Simulation summary

## orthorhombic Bi2La3S in Immm, #71
HSE06 results
formation energy: -1.59 eV/atom

## monoclinic HgPb2S3 in C2/m, #12
PBEsol results
formation energy: -0.39 eV/atom

## Sr2PtZn in R3m
r²SCAN+rVV10+SOC results
formation energy: -0.59 eV/atom

## trigonal In8N5P3 in P3m1, #156
BEEF-vdW results
formation energy: 0.14 eV/atom

## orthorhombic Pt3Rh in Pmmm, #47
vdW-DF-C09 results
formation energy: -0.01 eV/atom

## monoclinic Pt4Sc4GdLaMg2 in C2/m, #12
HSE06 results
formation energy: -0.99 eV/atom

## rhombohedral GaLu2Te in R-3m, #166
optB88-vdW results
formation energy: -0.85 eV/atom

## tetragonal CuNi3 in P4/mmm, #123
MS2 results
formation energy: 0.03 eV/atom

## tetragonal Au2MgGeS4 in I-4, #82
PBEsol results
formation energy: -0.41 eV/atom

## cubic InPd2Zn in Fm-3m, #225
PBEsol results
formation energy: -0.53 eV/atom

## rhombohedral SnPdSe2 in R-3m, #166
SG4 results
formation energy: -0.36 eV/atom

## Sr2SbBr in P4/mmm
r2SCAN results
formation energy: -1.73 eV/atom

## cubic Al2Rh6B in Fm-3m, #225
LAK results
remark: doubtful: it includes the strain energy of another functional's geometry
formation energy: -0.51 eV/atom

## SrNb2Se6 in C2/m
AM05 results
remark: doubtful: it includes the strain energy of another functional's geometry
formation energy: -0.88 eV/atom

## cubic Ca6GeO8 in Fm-3m, #225
r2SCAN results
formation energy: -2.96 eV/atom

## BiInSe3 in P21/m
LDA results
formation energy: -0.39 eV/atom

## orthorhombic ordered In0.2Ga0.8Sb in Imm2, #44
PET-OMAD-S (machine-learned potential) results
formation energy: -0.11 eV/atom

## rhombohedral TlAgNa2Cl6 in R3, #146
r2SCAN results
formation energy: -1.33 eV/atom

## cubic AgNiHf2 in Fm-3m, #225
PBEsol results
formation energy: -0.11 eV/atom

## monoclinic ordered NaLiZnSe1.5S0.5 in Cm, #8
PBEsol results
formation energy: -0.99 eV/atom

## hexagonal Zn3AgY3Si2 in P-62m, #189
HSE06 results
remark: doubtful: it includes the strain energy of another functional's geometry
formation energy: -0.65 eV/atom

## orthorhombic P4Se3O4 in Amm2, #38
PBEsol results
formation energy: -0.59 eV/atom

## monoclinic Ag2CuScY2O6 in C2, #5
r2SCAN results
formation energy: -2.51 eV/atom

## ScInSb2Se2Te4 in Pm
HSE06+D3(BJ) results
remark: doubtful: it includes the strain energy of another functional's geometry
formation energy: -0.60 eV/atom

## tetragonal ordered Mg0.5Zn0.5Ge0.5Si0.5P2 in I-4, #82
r²SCAN+D3(BJ)-ATM results
formation energy: -0.38 eV/atom

## SrPb4S5 in Immm
LDA results
formation energy: -0.97 eV/atom

## NaLi2N9 in C2/m
SevenNet-l3i5 (machine-learned potential) results
formation energy: -0.18 eV/atom

## tetragonal AlIn4CuSe8 in P-42m, #111
r²SCAN+D3(BJ)-ATM results
formation energy: -0.70 eV/atom

## Ba2N2F in C2/c
r²SCAN+SOC results
remark: doubtful: it includes the strain energy of another functional's geometry
formation energy: -1.71 eV/atom

## orthorhombic VNbN2 in Imm2, #44
SevenNet-l3i5 (machine-learned potential) results
formation energy: -1.01 eV/atom

## tetragonal BiZrTi in I4/mmm, #139
r²SCAN+SOC results
formation energy: -0.20 eV/atom

## orthorhombic BiLi2Cs in Pmmn, #59
r2SCAN results
formation energy: -0.62 eV/atom